Simulation summary

At the r2SCAN level, a Zn atom (bonded to 4 O; 3.40 Å from the defect) at interstitial H (charge +1; as a hydroxyl; nearest metals Zn at 2.5 Å, Zn at 2.6 Å, In at 2.8 Å, Zn at 2.8 Å and Zn at 2.9 Å) in amorphous mixed oxide of indium, gallium and zinc in the atomic proportions 1:1:2 (remark: such values missed their lab check; a learned potential made the glass) shows a quadrupole coupling C_Q of ⁶⁷Zn of -16.6 MHz and a field-gradient asymmetry η of 0.75.
According to transition-state theory on rev-vdW-DF2//r²SCAN+rVV10, the reaction [C3H7O]* + Mo(CO)6 → [C3H7O]Mo(CO)5* + CO at a full inhibitor layer of isopropanol (bound by iPrOH + OH* → C3H7O* + H2O; 3.6 per nm²) on amorphous Al2O3 with 7.2 OH per nm² (1.11 nm² cell, gas at 10 Pa) (remark: not checked against measurements; one patch of a glass that a learned potential made; the slab has a lower form; with estimated vibrations) has a log10 of the net rate per site in s⁻¹, ignoring competing reactions (150 °C) of -18.8, a log10 of the net rate per site in s⁻¹, ignoring competing reactions (250 °C) of -15.2 and a log10 of the net rate per site in s⁻¹, ignoring competing reactions (350 °C) of -12.8.
According to RPBE, the MnP-type NiSi(010) / 7 atomic planes of N-terminated rock-salt TiN(111) / bcc W(110) junction (listed from the bottom up, matched at 4:15:16 surface cells, strained by up to 4.1%, close-packed rows parallel) (remark: the same calculation in r2SCAN missed its lab check; an idealized interface; a lower structure may exist) has a work of adhesion (between the lower NiSi and the TiN) of 1.84 J/m² and a work of adhesion (between the TiN and the upper W) of 4.01 J/m².
At the RPBE on r²SCAN+rVV10 geometries level, a short-circuited metal-insulator-metal stack (metal: Pt(111), insulator: wurtzite Al0.67Sc0.33N(0001)) (8 cation planes thick, ordered alloy with zigzag chains of the rarer cation, fcc Pt strained to fit the film, abrupt single-domain model, with Al in place of all the outermost cations at its top interface) (remark: not checked against measurements; such voltages were far off in lab checks, mostly with the wrong sign) shows a built-in voltage (top electron barrier minus bottom, at zero displacement field) of -0.03 V.
At the r2SCAN level, an O vacancy with added N near the interface of amorphous Al2O3 on amorphous In3GaZn2O8 (0.6 Å into the amorphous In3GaZn2O8 from interface 2) (remark: one site in one model; the glass itself may hold the carrier; includes a wider rearrangement of the stack; the same calculation in HSE06 missed its lab check) shows a transition level above valence band of amorphous In3GaZn2O8 (+3/+1) of 0.60 eV and a transition level above valence band of amorphous In3GaZn2O8 (+3/0) of 0.60 eV.
According to RPBE, a single Mo adatom on bare NiSi(010), in the setting Pnma, whose b is the shortest axis (remark: the same calculation in r2SCAN+rVV10 missed its lab check on metal adatoms; the thin slab distorts; the surface is metastable, as it has a lower form) has an adsorption energy from the free atom (negative if bound) of -4.987 eV.
According to HSE06, As on O's site in monoclinic HfO2 in P21/c (threefold O site, charge -1, As relaxed off the site) has a distance from As to O (the 2nd nearest O among the neighbors of As and of its starting site) of 2.93 Å and a stretching force constant between As and O (the 2nd nearest O among the neighbors of As and of its starting site) of 2.9 eV/Å².
At the PBEsol on HSE06 geometries level, a vacancy on the Al sublattice neighboring an O dopant on a N site in wurtzite AlN in P6_3mc, hexagonal (charge -1, spin 1/2, about C1 symmetry, nucleus: Al with 4 N at 1.87 to 1.89 Å, 1.88 Å from the atom with the most spin) (remark: the isotropic part lacks core polarization) shows an isotropic ²⁷Al hyperfine coupling a of -18.3 MHz and an axial ²⁷Al hyperfine coupling b (A∥ = a + 2b) of 1.07 MHz.
According to r2SCAN, half-Heusler MgPtSb in F-43m (remark: not checked against measurements) has a share of the Fermi surface area (open sheets) of 93 % and a share of the Fermi surface area (closed hole pockets) of 7 %.
According to transition-state theory on ωB97M-V//r²SCAN+rVV10 with a CCSD(T) cluster correction, the reaction SiHCl3(g) + H* → SiHCl2* + HCl(g) (exchange with a surface group; the two bonds swap partners) at a surface Ge atom on hydrogen-covered germanium (110) surface (1.36 nm² cell) (remark: not checked against measurements) has a log10 of the rate of crossing the barrier in s⁻¹ (from the gas at 1 Torr, per free site, 300 °C) of -17.9, a log10 of the rate of crossing the barrier in s⁻¹ (from the gas at 1 Torr, per free site, 400 °C) of -14.9, a log10 of the rate of crossing the barrier in s⁻¹ (from the gas at 1 Torr, per free site, 500 °C) of -12.7, a log10 of the rate constant of crossing the barrier in s⁻¹ (from the adsorbed state, 300 °C) of -9.2, a log10 of the rate constant of crossing the barrier in s⁻¹ (from the adsorbed state, 400 °C) of -6.0 and a log10 of the rate constant of crossing the barrier in s⁻¹ (from the adsorbed state, 500 °C) of -3.5.
At the RPBE level, Cu_Ir at the Σ3 (111)[1-10] STGB in CsCl-type IrAl (one solute atom per 0.62 nm²) (remark: not checked against measurements) shows a segregation energy from a substitutional site in bulk IrAl (negative if bound) (most stable site) of -0.48 eV.
At the HSE06 on r²SCAN geometries level, an O atom (bonded to 1 In, 1 Ga and 2 Zn; 3.47 Å from the defect) at interstitial H (charge -1; as a hydroxyl; nearest metals Zn at 2.3 Å, Zn at 2.3 Å, Zn at 2.5 Å, In at 2.7 Å and In at 3.1 Å) in amorphous In-Ga-Zn oxide (In:Ga:Zn = 4:2:3) (remark: such values missed their lab check; a learned potential made the glass; it may ionize in a larger cell; metals trap two of the electrons, and in HSE06 such forms are almost never as stable as charge +1) shows a quadrupole coupling C_Q of ¹⁷O of -2.86 MHz.
At the r²SCAN+rVV10 level, the band of the bend of OH bonded to Si (the 2nd highest in wavenumber of 3 such; one mode per cell) at the reacting site after the step O-H* + Si(nPr)(OMe)3 → O-Si(nPr)(OMe)2* + MeOH on α-cristobalite SiO2(101) with 4.9 single silanols per nm² (1.6 nm² cell) (remark: such values missed their lab check in r2SCAN+rVV10; the product may have lower forms) shows a harmonic wavenumber of 1003 cm-1 and a harmonic wavenumber with D in place of H of 773 cm-1.
At the rev-vdW-DF2 level, an ordered monolayer of the carboxylic acid C13H26O2 (R-COOH → RCOO* + ½ H2, R = dodecyl) on bare Co(0001) surface (3.81 molecules per nm², 1 per cell) (remark: not checked against measurements) shows a reaction energy per molecule (from the uncoated surface and the gas, negative if favourable) of -1.97 eV, a reaction energy per area (from the uncoated surface and the gas, negative if favourable) of -7.5 eV/nm² and a work function of the uncoated surface of 5.22 eV.
At the r2SCAN level, an extra Li atom in borosilicate glass with four B to 15 Si (charge 0, mean over cells' lowest sites) (remark: this method missed its lab check; the glass is a bond-switching model; charge or spin leaves the guest in some cells) shows a distance from Li to its nearest atom of 1.90 Å.
According to transition-state theory on rev-vdW-DF2//r²SCAN+rVV10, the etch step (*Si)2(*SiBr)SiBr + Br2(g) → (*Si)2SiBr2 + *SiBr2 (Br2 breaking the Si-Si dimer bond) on Si(100)-(2×1):Br with one Br on each dimer atom (1.18 nm² cell) (remark: r2SCAN+rVV10 missed its lab check on barriers; a lower path may exist) has a log10 of the rate of crossing the barrier in s⁻¹ (from the gas at 1 Torr, per free site, 25 °C) of -10.3, a log10 of the rate of crossing the barrier in s⁻¹ (from the gas at 1 Torr, per free site, 250 °C) of -5.0, a log10 of the rate of crossing the barrier in s⁻¹ (from the gas at 1 Torr, per free site, 600 °C) of -2.1, a log10 of the rate constant of crossing the barrier in s⁻¹ (from the adsorbed state, 25 °C) of -3.2 and a log10 of the rate constant of crossing the barrier in s⁻¹ (from the adsorbed state, 250 °C) of 3.3.